First-principles data

PBEsol gives the (110) surface of Sr4CaO5 [I4/m] (5.6 Å film) a calculated bandgap of 2.06 eV.

HSE06 predicts that a two-dimensional (2D) nanosheet of Ti2TeSe6 has a VBM depth below vacuum of 5.84 eV.

HSE12s predicts that beta-cobalt pyrophosphate has a calculated bandgap of 6.15 eV.

MACE-MPA-0 (machine-learned potential) gives a (10-10)-oriented Zr3C2N surface [No. 164] (film 8.5 angstroms in thickness) a surface formation energy of 3.38 J m-2.

r2SCAN gives a Ga-on-Al substitution (GaAl) (14-fold site) in IrCuAl2 [No. 67] (substitution level 1/24) an a-axis length of 5.077 Å, a length of lattice vector b of 8.055 Å, a c lattice constant of 5.204 Å, a mean dopant–neighbour distance over the 14 closest atoms of 2.766 Å and a relative change in mean atomic volume of 0.095 %.

r2SCAN predicts that AgBiSTe [No. 129] has a density of states within about 0.2 eV of the Fermi energy of 0.103 states/eV per atom.

PET-MAD-S 1.6 (machine-learned potential) gives TaPt4Zn3 [No. 123] an elastic tensor component C44 of 103.5 GPa and a ν (Hill average) of 0.330.

PBEsol gives MgZn3Ge2Si2O12 [P1] a cell volume per atom of 11.3 Å³ per atom.